First-principles data

With DFT-LDA, we obtain for SnSSe(Se-Sn-S)/HfSe2 on sliding AbC AcB → AbC BaC, SnSSe on top and its atoms listed from the bottom (stacking order: bottom → top, anions: uppercase, in-plane lattices: strained to match) (remark: not checked against measurements; the LDA lacks long-range dispersion) an E_bind in the AbC AcB configuration of 12.89 meV/Å^2.

With rev-vdW-DF2, we obtain for a 5-layer stack of BN in Ab Ca Ab Ca Ab stacking (sites lettered from the bottom, anions in capitals) (remark: not checked against measurements; this method probably binds layers somewhat too strongly) a binding energy per interface between layers of 21.33 meV/Å^2.

Calculations on monolayer H-WTe2 on a polar monolayer of α-In2Se3 (2×2 on √3×√3 cells, rotated by 30°, the polar layer strained to fit, the polar layer's dipole away from H-WTe2, which lies on its sixfold side) with rev-vdW-DF2 (remark: not checked against measurements; rough, as the gap is nearly or fully closed; sensitive to the choice of valence shells) yield an E_b of 17.29 meV/Å^2 and a vertical distance between the nearest atomic planes of adjacent layers of 3.490 Å.

With r²SCAN+rVV10, we obtain for a bilayer of GaSe-type Ga2SSe (Se-Ga-Ga-S from the bottom) on PtSe2 sliding from AbC AccA to AbC BaaB stacking (stacking order: bottom → top, anions: uppercase, in-plane lattices: strained to match) (remark: not checked against measurements) an interlayer binding energy (in AbC BaaB stacking) of 16.88 meV/Å², an interlayer sliding barrier for sliding away from AbC BaaB stacking of 17.51 meV per unit cell, a sliding barrier per area (out of AbC BaaB stacking) of 1.497 meV/Å² and a sliding barrier height leaving AbC AccA stacking of 14.02 meV per unit cell.